r2SCAN ΔSCF on r2SCAN+rVV10 geometries predicts that a C atom (in C9H22O4V; bonded to H, O and 2 C; one of 3 alike) of the adsorbed product of the step O-H* + VO(OiPr)3 → O-V(OH)(OiPr)3* on (101) surface of α-cristobalite SiO2 with a single-silanol density of 4.9 nm⁻² (adsorbed at an areal density of 0.61/nm²) (remark: its lab check passed, but had no case like this; the product may have lower forms) has a C 1s BE (vs. E_vac of the adsorbate-free surface, one-point calibration to experiment) of 291.97 eV. HSE06 ΔSCF on r2SCAN+rVV10 geometries gives a C atom (bonded to 3 C and Pt) of intact adsorbed Pt(MeCp)Me3 on clean m-HfO2(-111) (adsorbed at an areal density of 0.76/nm²) (remark: its lab check passed, but had no case like this) a C 1s BE (vs. E_vac of the adsorbate-free surface, one-point calibration to experiment) of 290.61 eV. RPBE ΔSCF on r2SCAN+rVV10 geometries predicts that a C atom (bonded to 3 F, and to Ru of the surface) of intact adsorbed CF3 on Ru(0001), with a full layer of H in fcc hollows (coverage 0.99 per nm²) (remark: its lab check passed, but had no case like this; at best metastable, as a reacted form is lower) has a C 1s core-level binding energy (CLBE, Fermi-level reference, aligned to one measured peak) of 289.19 eV. r2SCAN ΔSCF on r2SCAN+rVV10 geometries gives a C atom (in C9H24N3Zr; bonded to 3 H and C; one of 3 alike) of the adsorbed product of the step N-H* + Zr(NEtMe)4 → N-Zr(NEtMe)3* + HNEtMe on β-Si3N4(0001) surface with 6.0 NH2 and 6.0 NH groups per nm² (adsorbed at an areal density of 0.67/nm²) (remark: its lab check passed, but had no case like this; the product may have lower forms) a C 1s BE (vs. E_vac of the adsorbate-free surface, one-point calibration to experiment) of 288.86 eV. PBEsol ΔSCF on r2SCAN+rVV10 geometries predicts that a C atom (bonded to F and 2 C, and to Al of the surface) of intact adsorbed hexafluorobutadiene on clean AlN(10-10) slab (adsorbed at an areal density of 1.08/nm²) (remark: its lab check passed, but had no case like this; at best metastable, as a reacted form is lower) has a C 1s BE (vs. E_vac of the adsorbate-free surface, one-point calibration to experiment) of 291.45 eV. r2SCAN ΔSCF on r2SCAN+rVV10 geometries gives a C atom (bonded to H and C, and to Al of the surface) of intact adsorbed C2H2 on clean α-Al2O3(0001) (adsorbed at an areal density of 0.73/nm²) a C 1s BE (vs. E_vac of the adsorbate-free surface, one-point calibration to experiment) of 287.94 eV. r2SCAN ΔSCF on r2SCAN+rVV10 geometries gives a C atom (in C4H10AlO; bonded to 3 H and C; one of 2 alike) of the adsorbed product of the step O-H* + AlMe2(OiPr) → O-AlMe(OiPr)* + CH4 on hydroxylated monoclinic ZrO2(001), with 7.5 bridging OH per nm² (coverage 0.93 per nm²) (remark: its lab check passed, but had no case like this; the product may have lower forms) a C 1s BE (vs. E_vac of the adsorbate-free surface, one-point calibration to experiment) of 289.40 eV. HSE06 ΔSCF on r2SCAN+rVV10 geometries gives a C atom (in COS; bonded to O and S, and to Si of the surface) of reacted COS (inserted into a surface Si-Si bond) on (2×1)-reconstructed Si(100) surface with one Si–OH and one Si–H per dimer, all Si–OH on the same side of the row (adsorbed at an areal density of 0.85/nm²) (remark: its lab check passed, but had no case like this; the surface is metastable, as it has a lower form; other products may be lower; less sure, as electrons probably drifted into a level that the hole pulls down) a C 1s BE (vs. E_vac of the adsorbate-free surface, one-point calibration to experiment) of 290.85 eV. r2SCAN ΔSCF on r2SCAN+rVV10 geometries predicts that a C atom (in C11H19O2Ti; bonded to 3 H and C; 4.4 Å above the adsorbate-free surface's top heavy atom; one of 3 alike) of the adsorbed product of the step O-Ti(C5Me5)(OMe)2* + H2O → O-Ti(C5Me5)(OH)(OMe)* + MeOH (earlier: Ti(C5Me5)(OMe)3 binds at O-H and loses OMe as MeOH) on hydroxylated anatase TiO2(001) surface (4.7 terminal OH/nm²) (adsorbed at an areal density of 0.78/nm²) (remark: its lab check passed, but had no case like this; the real surface's full reconstruction is left out; the product may have lower forms) has a C 1s BE (vs. E_vac of the adsorbate-free surface, one-point calibration to experiment) of 291.24 eV. PBEsol ΔSCF on r2SCAN+rVV10 geometries predicts that a C atom (in C2H6In; bonded to 3 H and In; one of 2 alike) of the adsorbed product of the step O-H* + InMe3 → O-InMe2* + CH4 on TiN(111) slab capped by a complete O plane in place of the next N plane, with one O–H bond per three capping O atoms (adsorbed at an areal density of 1.08/nm²) (remark: its lab check passed, but had no case like this; an idealized termination; the product may have lower forms; the hole is probably overscreened in this small cell) has a C 1s core-level binding energy (CLBE, Fermi-level reference, aligned to one measured peak) of 284.42 eV. RPBE ΔSCF on r2SCAN+rVV10 geometries gives a C atom (bonded to O and Co; one of 2 alike) of intact adsorbed dicobalt hexacarbonyl tert-butylacetylene on clean Ir(111) (adsorbed at an areal density of 0.63/nm²) (remark: its lab check passed, but had no case like this; partly dissociated, with a bond stretched by over 18%; at best metastable, as a reacted form is lower) a C 1s core-level binding energy (CLBE, Fermi-level reference, aligned to one measured peak) of 285.58 eV. r2SCAN ΔSCF on r2SCAN+rVV10 geometries gives a C atom (in C3H9Si; bonded to 3 H and Si; C-Si 1.88 Å) of reacted SiMe3Cl (split into C3H9Si (on O) and Cl (on Zn)) on pristine (10-10)-oriented slab of wurtzite-phase ZnO (adsorbed at an areal density of 0.75/nm²) (remark: its lab check passed, but had no case like this; other products may be lower) a C 1s BE (vs. E_vac of the adsorbate-free surface, one-point calibration to experiment) of 289.41 eV. r2SCAN ΔSCF on r2SCAN+rVV10 geometries predicts that a C atom (in C11H10Co2O5; bonded to 2 C and 2 Co) of the adsorbed product of the step CCTBA → CO* + C11H10Co2O5* (CCTBA dissociates at its Co-C bond) on clean Al(111) (adsorbed at an areal density of 0.91/nm²) (remark: its lab check passed, but had no case like this; the product may have lower forms; a charge-transfer final state, so the main line may lie higher) has a C 1s core-level binding energy (CLBE, Fermi-level reference, aligned to one measured peak) of 284.25 eV. RPBE ΔSCF on r2SCAN+rVV10 geometries predicts that a C atom (bonded to 2 H, N and C; one of 2 alike) of intact adsorbed SiH3(NEt2) on clean Mo(110) (adsorbed at an areal density of 0.89/nm²) (remark: its lab check passed, but had no case like this; at best metastable, as a reacted form is lower) has a C 1s core-level binding energy (CLBE, Fermi-level reference, aligned to one measured peak) of 285.50 eV. r2SCAN ΔSCF on r2SCAN+rVV10 geometries predicts that a C atom (in C5H5; bonded to H and 2 C, and to Ta of the surface) of the adsorbed product of the step RuCp2 → Ru(C5H5)* + C5H5* on clean Ta(110) (adsorbed at an areal density of 0.81/nm²) (remark: its lab check passed, but had no case like this; the product may have lower forms) has a C 1s core-level binding energy (CLBE, Fermi-level reference, aligned to one measured peak) of 283.87 eV. PBEsol ΔSCF on r2SCAN+rVV10 geometries predicts that a C atom (in C8H25HfN4; bonded to 3 H and N; C-N 1.45 Å; one of 4 alike) of reacted Hf(NMe2)4 (turned into C8H26HfN4O (with H2O from the slab, on Ge and O)) on (2×1)-reconstructed Ge(100) surface with one Ge–OH and one Ge–H per dimer, all Ge–OH on the same side of the row (adsorbed at an areal density of 0.78/nm²) (remark: its lab check passed, but had no case like this; other products may be lower) has a C 1s BE (vs. E_vac of the adsorbate-free surface, one-point calibration to experiment) of 289.75 eV.